- ordered Sr2.5Ca0.5As2 [Immm]: r2SCAN+rVV10 imaginary part of the interband dielectric function at 0.5 eV 0.61, imaginary part of the interband dielectric function at 0.75 eV 0.66, imaginary part of the interband dielectric function at 1 eV 0.73, imaginary part of the interband dielectric function at 1.25 eV 1.1, imaginary part of the interband dielectric function at 1.5 eV 2.0, imaginary part of the interband dielectric function at 2 eV 2.7
- CuPtAsS2 [Cmc21]: r²SCAN imaginary part of the interband dielectric function at 0.5 eV 0.31, imaginary part of the interband dielectric function at 0.75 eV 6.5, imaginary part of the interband dielectric function at 1 eV 15, imaginary part of the interband dielectric function at 1.25 eV 17, imaginary part of the interband dielectric function at 1.5 eV 16, imaginary part of the interband dielectric function at 2 eV 15
- Mg5Ga2Sn [I4/mcm]: r²SCAN imaginary part of the interband dielectric function at 3 eV 14, imaginary part of the interband dielectric function at 5 eV 2.8
- Hf2Pd2Al [P4/mbm]: r²SCAN imaginary part of the interband dielectric function at 0.5 eV 56, imaginary part of the interband dielectric function at 0.75 eV 31, imaginary part of the interband dielectric function at 1 eV 35, imaginary part of the interband dielectric function at 1.25 eV 35, imaginary part of the interband dielectric function at 1.5 eV 31, imaginary part of the interband dielectric function at 2 eV 20
- Rh3CuAl4 [Pmmm]: r²SCAN imaginary part of the interband dielectric function at 0.5 eV 59, imaginary part of the interband dielectric function at 0.75 eV 36, imaginary part of the interband dielectric function at 1 eV 30, imaginary part of the interband dielectric function at 1.25 eV 25, imaginary part of the interband dielectric function at 1.5 eV 20, imaginary part of the interband dielectric function at 2 eV 14
- La2Pd3AuAs4 [P-4m2]: r²SCAN imaginary part of the interband dielectric function at 0.5 eV 52, imaginary part of the interband dielectric function at 0.75 eV 39, imaginary part of the interband dielectric function at 1 eV 33, imaginary part of the interband dielectric function at 1.25 eV 19, imaginary part of the interband dielectric function at 1.5 eV 14, imaginary part of the interband dielectric function at 2 eV 15
- HoRu2Si2 [I4/mmm]: r²SCAN imaginary part of the interband dielectric function at 0.5 eV 37, imaginary part of the interband dielectric function at 0.75 eV 31, imaginary part of the interband dielectric function at 1 eV 20, imaginary part of the interband dielectric function at 1.25 eV 15, imaginary part of the interband dielectric function at 1.5 eV 9.5, imaginary part of the interband dielectric function at 2 eV 15
- La2Au4ZnGa3 [P-4m2]: r²SCAN imaginary part of the interband dielectric function at 3 eV 8.4, imaginary part of the interband dielectric function at 5 eV 7.8
- GdMnGe [Pnma]: r²SCAN imaginary part of the interband dielectric function at 0.5 eV 35, imaginary part of the interband dielectric function at 0.75 eV 34, imaginary part of the interband dielectric function at 1 eV 24, imaginary part of the interband dielectric function at 1.25 eV 23, imaginary part of the interband dielectric function at 1.5 eV 18, imaginary part of the interband dielectric function at 2 eV 19
- Y2Zr3Ni2 [C2/m]: r²SCAN imaginary part of the interband dielectric function at 0.5 eV 68, imaginary part of the interband dielectric function at 0.75 eV 49, imaginary part of the interband dielectric function at 1 eV 41, imaginary part of the interband dielectric function at 1.25 eV 32, imaginary part of the interband dielectric function at 1.5 eV 26, imaginary part of the interband dielectric function at 2 eV 20
- Ti4PN2S [P-6m2]: r²SCAN imaginary part of the interband dielectric function at 3 eV 11, imaginary part of the interband dielectric function at 5 eV 8.0
- TiTaN2 [P4/mmm]: r²SCAN imaginary part of the interband dielectric function at 0.5 eV 31, imaginary part of the interband dielectric function at 0.75 eV 11, imaginary part of the interband dielectric function at 1 eV 6.3, imaginary part of the interband dielectric function at 1.25 eV 5.8, imaginary part of the interband dielectric function at 1.5 eV 5.0, imaginary part of the interband dielectric function at 2 eV 2.7
- CaHfPd2 [P4/mmm]: r²SCAN imaginary part of the interband dielectric function at 0.5 eV 38, imaginary part of the interband dielectric function at 0.75 eV 38, imaginary part of the interband dielectric function at 1 eV 41, imaginary part of the interband dielectric function at 1.25 eV 22, imaginary part of the interband dielectric function at 1.5 eV 14, imaginary part of the interband dielectric function at 2 eV 7.7
- La6In5Al [Immm]: r²SCAN imaginary part of the interband dielectric function at 3 eV 9.7, imaginary part of the interband dielectric function at 5 eV 5.1
- Mg6Cu7 [R-3m]: r²SCAN imaginary part of the interband dielectric function at 0.5 eV 118, imaginary part of the interband dielectric function at 0.75 eV 48, imaginary part of the interband dielectric function at 1 eV 37, imaginary part of the interband dielectric function at 1.25 eV 29, imaginary part of the interband dielectric function at 1.5 eV 24, imaginary part of the interband dielectric function at 2 eV 13
- CaPdIn2 [Cmcm]: r²SCAN imaginary part of the interband dielectric function at 3 eV 12, imaginary part of the interband dielectric function at 5 eV 4.4